Na12Li3Nb4O16 (space group I-43m) was studied in DFT (r2SCAN) (remark: the magnetic order is undecided), where its magnetic moment equals 0.09 μB/atom.
Within DFT (r2SCAN), Co2PdAl4 (space group I4/mmm) is found to have a magnetic moment of 0.00 μB/atom.
Within DFT (r2SCAN), TlOsO3 (space group P-31c) is found to have a magnetic moment of 0.00 μB/atom.
BiPdO3 (space group C2/c) was studied in r²SCAN+U+rVV10, where its magnetic moment equals 0.00 μB/atom.
NiAu4S3 (space group C2/c) was studied in DFT (r2SCAN), where its magnetic moment equals 0.00 μB/atom.
Cu2Co3O4 (space group P1) was studied in r²SCAN+U, where its magnetic moment equals 0.00 μB/atom.
Within DFT (r2SCAN), TaCo3 (space group P6_3/mmc) is found to have a magnetic moment of 0.46 μB/atom.
Within DFT (r2SCAN), BaSn2AsN (space group Pc) is found to have a magnetic moment of 0.00 μB/atom.
Within HSE06+D3, CoGa2VTe6 (space group P3m1) (remark: the magnetic order is undecided) is found to have a magnetic moment of 0.20 μB/atom.
AlGe5Bi2 (space group Pmm2) was studied in r²SCAN+rVV10, where its magnetic moment equals 0.00 μB/atom.
Sr4HfTiO8 (space group P4/mbm) was studied in DFT (r2SCAN), where its magnetic moment equals 0.00 μB/atom.
Ni4GeSi3 (space group Pm) was studied in DFT (r2SCAN), where its magnetic moment equals 0.00 μB/atom.
Within DFT (r2SCAN), Zn3WO6 (space group R-3) is found to have a magnetic moment of 0.00 μB/atom.
Within DFT (r2SCAN), Nb6VGe (space group Pm-3) is found to have a magnetic moment of 0.10 μB/atom.
CoRuO3 (space group P-1) was studied in r²SCAN+U, where its magnetic moment equals 0.20 μB/atom.
Within DFT (r2SCAN), Zn2VN3 (space group Cmc21) is found to have a magnetic moment of 0.00 μB/atom.
Within hybrid DFT (HSE06), LiMnO2 (space group I-42d) is found to have a magnetic moment of 0.00 μB/atom.
Sc2Ga3N5 (space group Cmc2_1) was studied in DFT (r2SCAN), where its magnetic moment equals 0.00 μB/atom.
Within r²SCAN+rVV10, MnTiTe2 (space group P6_3/mmc) is found to have a magnetic moment of 0.00 μB/atom.
Within r²SCAN+rVV10, Bi2ZnFeTe5 (space group P2/c) is found to have a magnetic moment of 0.00 μB/atom.
Within r²SCAN+U, ZrTi2O5 (space group P2/c) is found to have a magnetic moment of 0.00 μB/atom.
Within r²SCAN+rVV10, BaNdAgTe3 (space group Cmcm) (remark: 4f moments left out) is found to have a magnetic moment of 0.00 μB/atom.
Within DFT (r2SCAN), CaAlSn5 (space group P-3m1) is found to have a magnetic moment of 0.00 μB/atom.
Within DFT (r2SCAN), Sc2SnGe (space group Cmcm) is found to have a magnetic moment of 0.00 μB/atom.